Computed values

At the WC level, Hg3CdS2TeSe (space group Imm2) (Imm2 ordering, 50% unlike pairs) (remark: doubtful: it includes the strain energy of another functional's geometry) shows a relative energy E_rel (reference: Amm2 ordering) of -3.310 meV per atom.

At the LDA level, Pb3CdSSe3 (space group Immm) (Imm2 ordering, 42% unlike pairs) (remark: doubtful: it includes the strain energy of another functional's geometry) shows a relative energy E_rel (reference: Amm2 ordering) of -0.644 meV per atom.

According to rev-vdW-DF2, PbSnTe2 (space group P-1) (P-1 order) has a relative energy E_rel (reference: Amm2 ordering) of 1.294 meV per atom.

According to PET-OMAD-S (machine-learned potential), Ga2InBP4 (space group Pm) has a relative energy E_rel (reference: Amm2 ordering) of -22.83 meV per atom.

According to HSE06, Mo2Nb4Si3Ge (space group Imma) (remark: doubtful: it includes the strain energy of another functional's geometry) has a relative energy E_rel (reference: Amm2 ordering) of 2.282 meV per atom.

According to PBEsol, LiPdSr2As2 (space group Pmmn) (remark: doubtful) has a relative energy E_rel (reference: Amm2 ordering) of 13.41 meV per atom.

At the PBEsol+D3(BJ) level, GaAlB2As4 (space group Ima2) (remark: doubtful: it includes the strain energy of another functional's geometry) shows a relative energy E_rel (reference: Amm2 ordering) of 21.77 meV per atom.

According to PET-OMAD-S (machine-learned potential), NbWB2 (space group P1) (P1 order with 55% unlike pairs) has a relative energy E_rel (reference: Amm2 ordering) of 4.766 meV per atom.

At the PET-OMAD-S (machine-learned potential) level, Cu2V3Ta (space group P1) shows a relative energy E_rel (reference: Amm2 ordering) of 20.54 meV per atom.

At the PBEsol level, Co4Ir2V3Ta (space group Pmn21) (remark: doubtful: the cells may differ in a second way, such as a distortion that only some of them made, so their differences needn't come from the stated change) shows a relative energy E_rel (reference: Amm2 ordering) of -23.21 meV per atom.

At the PBEsol level, CaMgZn2Se4 (space group Pm) shows a relative energy E_rel (reference: Amm2 ordering) of -19.09 meV per atom.

At the WC level, Sn2GeSi5 (space group Ima2) (remark: doubtful: it includes the strain energy of another functional's geometry) shows a relative energy E_rel (reference: Amm2 ordering) of 7.483 meV per atom.

At the RPA@r2SCAN level, HfSi3C4 (space group P-43m) (Imm2 ordering, 50% unlike pairs) shows a relative energy E_rel (reference: Amm2 ordering) of -0.317 meV per atom.

At the r2SCAN level, GeSn3TeSe3 (space group Immm) (remark: doubtful: the cells may differ in a second way, such as a distortion that only some of them made, so their differences needn't come from the stated change) shows a relative energy E_rel (reference: Amm2 ordering) of 8.873 meV per atom.

At the HSE06 level, SnGa2NiAg2La3 (space group Imm2) (remark: doubtful: it includes the strain energy of another functional's geometry) shows a relative energy E_rel (reference: Amm2 ordering) of 3.062 meV per atom.

At the HSE06 level, IrRu5MoW (space group C2) (remark: doubtful: it includes the strain energy of another functional's geometry) shows a relative energy E_rel (reference: Amm2 ordering) of 0.326 meV per atom.